DFT results

When a silicon substitutional on aluminum in alpha-aluminum fluoride in R-3c is calculated with DFT-HSE06, the closest silicon–fluorine distance, charge state +1 is 1.69 Å, the off-center displacement of Si (charge state +1) is 0.00 Å, the closest silicon–fluorine distance, charge state -1 is 1.93 Å and the off-center displacement of Si (charge state -1) is 0.07 Å.

We ran rev-vdW-DF2 on the decomposition of surface-bound CH3Cl to surface-bound CH3 and chlorine adatom on Mo(110) (remark: this method missed its lab check) and found that its activation energy (Ea) relative to the adsorbed reactant state is 0.27 eV and its energy of the activated complex relative to the reactant in the gas phase is -0.44 eV.

When the reaction [C5H9O2]* + HfCl4 → Cl* + [C5H9O2]HfCl3* at a full inhibitor layer of pivalic acid (bound by tBuCOOH → C5H9O2* + ½ H2; 3.8 per nm²) on clean Ru(0001) (lateral cell area 1.57 nm², under 10 Pa of gas) is calculated with transition-state theory on r2SCAN+rVV10 (remark: not checked against measurements; a product has no bond to the surface, and might desorb; from a constrained structure, not a true saddle; the top may be a constrained point on the way into the layer; with estimated vibrations), the log10 of the net turnover frequency in s⁻¹ at 150 °C, neglecting competing reactions is -6.6, the log10 of the net turnover frequency in s⁻¹ at 250 °C, neglecting competing reactions is -5.4 and the log10 of the net turnover frequency in s⁻¹ at 350 °C, neglecting competing reactions is -4.5.

We ran transition-state theory on rev-vdW-DF2//r2SCAN+rVV10 (no better than guessing on published processes) on the initial uptake of bis(ethylcyclopentadienyl)ruthenium after the inhibitor 3-hexyne (100 Pa; a full layer wherever it stays) on bare Mo(110) versus methylated amorphous SiO2 (a model of SiOCH), with 2.8 Si-CH3 and 1.4 OH per nm² (precursor at 10 Pa) (remark: this method missed its lab check on sticking probabilities; first steps on ideal surfaces, not a film's selectivity; one patch of a glass that a learned potential made; the limits are for a further step that takes 1 s or no time; the slab may have a lower form; this approach missed its lab check on selectivity; uptake on Mo(110) is rough; uptake on SiOCH may be too high) and found that its log10 uptake-rate ratio, Mo(110) over SiOCH, at 150 °C (lower bound) is -1.0 and its upper bound for the uptake rate on Mo(110) relative to that on SiOCH, as log10, at 150 °C is 1.9.

When the aqueous reaction HF + H4O6Si2 (SMILES O[Si]1(O)O[Si](O)(O)O1) → Si(OH)3(OSiF(OH)2) (non-ionized species at 1 mol·L⁻¹ in pure water, solvent not modeled explicitly) is calculated with DLPNO-CCSD(T)/CBS//B3LYP-D4 plus ωB97M-V/SMD solvation (remark: checked against only a few measurements; the continuum hydrates HF too weakly), the ΔrG(25 °C) is -114.0 kJ mol⁻¹.

We ran one-shot HSE06 on r2SCAN+rVV10 orbitals and geometries on an m-HfO2 (-111) slab in vacuum (P21/c, 6 cation layers) (bare, doped with 1 Al for Hf and 1 interstitial H per 44 Å² cell, dopants in the second cation layer) (remark: not checked against measurements; the k-mesh can miss a band edge) and found that its ionisation energy at the face closer to the dopants is 7.64 eV, its energy from the valence band maximum to the vacuum level at the far face is 7.48 eV, its dopant-side electron affinity is 2.34 eV, its electron affinity Eea of the film face away from the dopants is 2.17 eV and its calculated electronic band gap (counting any surface states) is 5.3 eV.

We ran DD-PBE0 on HSE06 geometries on an oxygen substitutional on arsenic in ZB gallium arsenide (charge 0, spin 1/2, about C3v symmetry, nucleus: As with 4 Ga at 2.44 to 2.46 Å, 2.46 Å from the atom with the most spin, mean of 3 alike) (remark: this charge is never the stable one; the isotropic part lacks core polarization) and found that its A_iso(⁷⁵As) is 72.3 MHz and its axial component T of the As-75 hyperfine tensor (A∥ = a_iso + 2T) is 14.0 MHz.

When near-interfacial V_O defect with one N atom added, a-Al2O3 on a-InGaZn4O7 (in the amorphous Al2O3, 1.9 Å away from interface 1) is calculated with DFT-HSE06 (remark: one site in one model), the spin-only total magnetic moment of the supercell, charge state 0 is 1 Bohr magnetons, the distance from the N atom to its nearest bonded neighbor, Al, in the 0 charge state is 1.863 Å, the IAO-based partial atomic charge on N at total charge 0 is -0.78 e and the highest Hirshfeld atomic spin density, on N, q = 0 is 0.72 Bohr magnetons.

We ran DFT-r2SCAN on an oxygen interstitial in α-quartz silica in P3221 (net charge -2 e) and found that its Bader atomic charge at a single Si site (distance to defect centre: 2.8 Å) is 3.22 e, its Bader atomic charge at a single O site (distance to defect centre: 3.0 Å) is -1.61 e, its Bader atomic charge at a single Si site (distance to defect centre: 3.0 Å) is 3.22 e, its mean QTAIM charge q(O) of 3 atoms 3.1 Å from the centre of the defect is -1.61 e, its Bader atomic charge at a single Si site (distance to defect centre: 3.3 Å) is 3.23 e and its Bader atomic charge at a single O site (distance to defect centre: 3.4 Å) is -1.62 e.

We ran DFT-r2SCAN on an O atom (neighbours In at 2.02 Å (which has 4 O), In at 2.06 Å (6 O), In at 2.10 Å (5 O); 2.45 Å from the defect) at an O vacancy holding one H (charge +1; as H on metal; the missing O was bonded to 4 In; nearest metals In at 2.0 Å, In at 2.5 Å, In at 2.6 Å, In at 3.0 Å and In at 3.7 Å) in a-In2O3 (remark: not checked against measurements; a learned potential made the glass; without the cell's charged background, about 0.2 eV higher per unit of positive charge; with the core hole its sign may differ) and found that its O 1s BE shift (initial state only) vs. mean O BE of the defect-free film is 0.28 eV and its initial-state O 1s core-level binding energy shift relative to the same atom in the defect-free structure is 0.38 eV.

We ran r2SCAN-D4//ωB97X-D3(BJ) on the gas-phase abstraction reaction of H atoms with Si(OCH3)4 to give Si(OCH2)(OCH3)3 and H2 and found that its H(products) − H(reactants) at 298 K is -43.0 kJ mol⁻¹.

We ran r2SCAN+rVV10 on rearranged bare β-Ga2O3(010) after hydrogen adsorption to a coverage of 2.9 nm⁻² (1.37 nm² surface cell) (remark: a rebuilt layer, which a real surface needn't reach) and found that its VBM of the upper half of the slab vs. vacuum is -7.06 eV and its conduction band minimum of the slab's upper half relative to vacuum is -3.63 eV.